Computed values

DFT (r2SCAN) gives an O atom (bonded to 2 Ga and 1 Zn; to 1 In, 2 Ga and 1 Zn without the defect; 2.70 Å from the defect) at an O vacancy (charge +2; the missing O was bonded to 1 In, 1 Ga and 2 Zn; nearest metals Ga at 1.9 Å, In at 2.4 Å, Zn at 2.4 Å, Zn at 2.9 Å and Zn at 3.0 Å) in amorphous 3:1:2 indium-gallium-zinc oxide (remark: such values missed their lab check; a learned potential made the glass; includes a lasting rearrangement of the glass) a nuclear quadrupole coupling constant C_Q of ¹⁷O of 5.22 MHz and an EFG asymmetry parameter η of 0.23. optB88-vdW//r²SCAN+rVV10 gives (1-ethyl-1,4-cyclohexadiene)(ethylbenzene)ruthenium adsorbed on a full inhibitor layer of 3-hexyne (bound by hexyne → C6H9* + ½ H2; 3.2 per nm²), less one molecule per cell, on clean (0001) surface of ruthenium (1.57 nm² cell) (remark: not checked against measurements) a non-dissociative adsorption energy (negative if bound) of -0.86 eV. B2GP-PLYP-D3(BJ)//ωB97X-D3(BJ) predicts that dissociative electron attachment to gas-phase CH3Br yielding Br⁻ and CH3 (remark: not checked against measurements) has a thermochemical threshold at 0 K of -0.39 eV. transition-state theory on rev-vdW-DF2//r²SCAN+rVV10 gives the reaction OH* + Hhfac → hfac* + H2O (Hhfac = hexafluoroacetylacetone (enol)) on a-SiO2 slab with 4.1 surface OH per nm² (1.45 nm² cell, gas at 10 Pa) (remark: not checked against measurements; one patch of a glass that a learned potential made; the slab has a lower form) an E_a,des of the gaseous product at 250 °C (Arrhenius) of 0.20 eV and a decadic logarithm of the rate constant for release of the gaseous product from the surface in s⁻¹ at 250 °C of 12.9. ωB97X-D3(BJ) predicts that gaseous 2-C5F8⁺ (doublet, cation of: octafluoro-2-pentyne) has a minimum C atomic spin population (Hirshfeld) of 0.00 and a maximum Hirshfeld N_α − N_β on one C atom of 0.25. rev-vdW-DF2//r²SCAN+rVV10 gives the reaction Hf(NMe2)4 → C8H23HfN4* + H* (by C-H scission; Hf(NMe2)4 = tetrakis(dimethylamido)hafnium) at a full inhibitor layer of pyridine (bound by pyridine → C5H4N* + ½ H2; 4.7 per nm²), less one molecule per cell, on clean (110) surface of tungsten (1.48 nm² cell) (remark: not checked against measurements; the inhibitors move aside, over an unknown barrier) a TS energy relative to separated reactants of 0.58 eV, an E_TS − E_IS, with the adsorbed state as initial state (IS) of 1.49 eV, a change in transition-state energy on inhibition, inhibited minus uninhibited, most favourable site on each surface of 3.62 eV and an adsorbed-product state energy with respect to the isolated reactants of 0.33 eV. scalar-relativistic LDA predicts that a single gas-phase pair of neutral Na and Cl atoms (lowest electronic state found, head-on collision, by centre-of-mass energy) (remark: not checked against measurements) has a distance of closest approach at 1 eV of 1.613 angstrom, a distance of closest approach at 3 eV of 1.541 angstrom, a distance of closest approach at 10 eV of 1.371 angstrom, a distance of closest approach at 30 eV of 1.105 angstrom, a distance of closest approach at 100 eV of 0.806 angstrom and a distance of closest approach at 300 eV of 0.593 angstrom. rev-vdW-DF2 gives CH3NCH* on Mo(321) (remark: this method missed its lab check) an energy of formation from CH4(g), NH3(g) and H2(g) of 0.74 eV. PBE0-D3(BJ) on r²SCAN+rVV10 geometries predicts that the reaction Si-O + HCl → Si-Cl + H-O of one molecule with one Si-O bond in organosilica glass (SiCOH) with equimolar CH3 and Si (model composition Si22C22O33H66) (at one 1.61 Å bond picked as typical, with the attacked Si bonded to 3 O and 1 C, and the leaving O to 2 Si at an angle of 149° to the bond) (remark: not checked against measurements; the glass is a bond-switching model) has an insertion energy of the intact molecule from the gas phase to a site beside the bond in the empty glass of -0.48 eV. r²SCAN+rVV10 predicts that a neutral As atom on Si's site in clean Si(001)-2×1 terminated by a monolayer of As (2.36 nm² cell) has an avg. As-host bond length (As in atomic layer 2) of 2.53 angstrom, a mean length of the As atom's bonds to the host (in the third atomic layer (between the dimer rows)) of 2.48 Å, a mean length of the As atom's bonds to the host (in the third atomic layer (under a dimer row)) of 2.38 Å, a mean length of the As atom's bonds to the host (in the fourth atomic layer (between the dimer rows)) of 2.47 Å, a mean length of the As atom's bonds to the host (in the fourth atomic layer (under a dimer row)) of 2.40 Å and a mean As-host bond distance (As in the 6th atomic layer) of 2.43 angstrom. B2GP-PLYP-D3(BJ)//ωB97X-D3(BJ) predicts that gaseous HfI4 (name: hafnium tetraiodide) (remark: not checked against measurements; probably a little low, as the bonds to iodine come out too short) has a vertical electron affinity of 1.07 eV and a vertical detachment energy (VDE) of the anion of 1.74 eV. r²SCAN+rVV10 predicts that the reaction P-O + NH3 → P-NH2 + H-O of one molecule with one P-O bond in borophosphosilicate glass with three B and two P to 14 Si (modelled as Si28B6P4O75) (at one 1.57 Å bond picked as typical, with the attacked P bonded to 4 O, and the leaving O to 1 P and 1 Si at an angle of 138° to the bond, with the molecule beside it, before it reacts) (remark: the glass is a bond-switching model; other bonds change too) has a Bader effective charge of the P being attacked of 3.78 e, a QTAIM charge of the leaving O atom of -1.60 e, a net atomic charge of the molecule's N from Bader analysis of -1.41 e and a transferred-H Bader charge of 0.51 e.